According to DFT-r2SCAN, Ba3MoN4 [Pbca] (remark: without LO-TO splitting) has a highest Γ-point phonon frequency of 860 cm^-1.
At the HSE06 + spin-orbit coupling level, valence-band holes in ZnAg2SiTe4 [I-4, tetragonal] shows a peak relaxation-time-normalized power factor at 300 K with S at least 100 μV K⁻¹ in absolute value of 5.3 ×10¹⁰ W/(m K² s).
According to r2SCAN+rVV10, Bi3LaS6 [P21/m, monoclinic] (at 300 kelvin) has a median group velocity of heat-carrying phonons along the direction of highest thermal conductivity of 1.3 km/s and a median lifetime of heat-carrying phonons along the direction of highest thermal conductivity of 8.6 ps.
According to r2SCAN+U, LaCoB3O7 [Cmme] has an average on-site force constant of La of 166 N/m, an average on-site force constant of Co of 233 N/m, an average on-site force constant of B of 477 N/m and an average on-site force constant of O of 348 N/m.
According to DFT-PBEsol, CoScB4 [Pbam, orthorhombic] has an electrical resistivity at 300 K of 34.0 μΩ·cm.
As measured, BaO (Fm-3m) has an electronic permittivity of 4 (square of refractive index). According to DFT-r2SCAN, NiAs-type BaO [P63/mmc, hexagonal] has a rate of change of band-gap energy with temperature at 300 K of -0.29 meV/K, a zero-point renormalisation (ZPR) of E_g of -274 meV, a band gap renormalization at 300 K of -295 meV, a thermal shift of the energy gap on going from 0 to 300 K of -21 meV and a Tr(ε_∞)/3 of 4.20.
According to DFT-r2SCAN, ZrPbO3 [P4mm, tetragonal] has a calculated minimum direct band gap of 3.08 eV and a bandgap calculated with spin–orbit coupling (SOC) of 2.32 eV.
According to r2SCAN+U, hübnerite (WMnO4) (at 300 kelvin) has a cutoff frequency for 50% of the phonon heat transport in 100 nm grains of 84 cm^-1 and a cutoff frequency for 90% of the phonon heat transport in 100 nm grains of 322 cm^-1.
According to r2SCAN+rVV10, InI [Cmcm, orthorhombic] has a calculated smallest direct gap including spin–orbit coupling (SOC) of 1.33 eV.
According to HSE06 + spin-orbit coupling, valence-band holes in ZrAg2Sr2S5 [C2/m, monoclinic] has a Seebeck coefficient at 300 K and a carrier concentration of 1e+18 cm⁻³ of 446 μV K⁻¹, a Seebeck coefficient at 300 K and a carrier concentration of 1e+19 cm⁻³ of 253 μV K⁻¹, a Seebeck coefficient at 300 K and a carrier concentration of 1e+20 cm⁻³ of 95 μV K⁻¹ and a Seebeck coefficient at 300 K and a carrier concentration of 1e+21 cm⁻³ of 26 μV K⁻¹.
At the r2SCAN+rVV10 level, MnBiSe3 [P21/m, monoclinic] shows a lattice vibrational free energy at 50 K of 20 meV/atom, a lattice vibrational free energy at 100 K of 13 meV/atom, a lattice vibrational free energy at 200 K of -15 meV/atom, a lattice vibrational free energy at 298 K of -54 meV/atom, a lattice vibrational free energy at 600 K of -219 meV/atom and a lattice vibrational free energy at 1000 K of -498 meV/atom.
According to HSE06 + spin-orbit coupling, ZrTl2S3 [P21/m, monoclinic] has an intrinsic electrical conductivity divided by the relaxation time at 900 K of 0.0026 ×10¹⁸ per Ω m s.